formula, symmetry, case, method, remark, isotropic part of the ²⁹Si hyperfine tensor [MHz], axial spin-dipolar term b of the ²⁹Si A-tensor (A∥ = a_iso + 2b) [MHz]
4H-silicon carbide, -, "titanium interstitial (Ti(i)), 4H polytype, charge +3, spin 1/2, about Cs symmetry, nucleus: Si with 4 C at 1.77 to 2.13 Å and 1 Ti at 2.23 Å, 2.23 Å from the atom with the most spin", DD-PBE0 on HSE06 geometries, the isotropic part lacks core polarization, -2.49, -4.53
diamond cubic silicon, Fd-3m, "vanadium interstitial, charge +2, spin 3/2, about Td symmetry, nucleus: Si with 4 Si at 2.34 to 2.35 Å, 4.82 Å from the atom with the most spin, mean of 4 alike", HSE06, the isotropic part lacks core polarization, -7.27, -0.87
quartz (silicon dioxide), P3221, "arsenic-on-silicon substitution paired with a fluorine-on-oxygen substitution (As(Si)–F(O)), charge +1, spin 1/2, about C1 symmetry, nucleus: Si with 4 O at 1.59 to 1.67 Å, 3.02 Å from the atom with the most spin", HSE06, this charge is never the stable one; the isotropic part lacks core polarization, 5.32, 0.31
beta-silicon nitride, P63/m, "boron-on-silicon substitution paired with an oxygen-on-nitrogen substitution (B(Si)–O(N)), charge -1, spin 1/2, on the N site with 3 Si at a mean 1.74 Å, about C1 symmetry, nucleus: Si with 4 N at 1.72 to 1.76 Å, 3.1 Å from the atom with the most spin", DD-PBE0 on HSE06 geometries, this charge is never the stable one; the isotropic part lacks core polarization, -87.7, -3.94
sinoite (disilicon dinitride oxide), -, "vacancy on the oxygen sublattice paired with a hydrogen interstitial (V(O)–H(i)), charge -2, spin 1/2, about C1 symmetry, nucleus: Si with 1 O at 1.65 Å and 3 N at 1.69 to 1.76 Å, 3.4 Å from the atom with the most spin", r²SCAN on HSE06 geometries, the isotropic part lacks core polarization, -41.3, -1.36